DFT results

Calculations on Mg$_{10}$Ag$_3$Au$_3$ (space group P$\bar{6}$2m) with r2SCAN meta-GGA yield a colour CIELAB (L*) of 93, a colour CIELAB (a*) of 0.00, a colour CIELAB (b*) of 1 and a colour CIELAB (C*) of 1.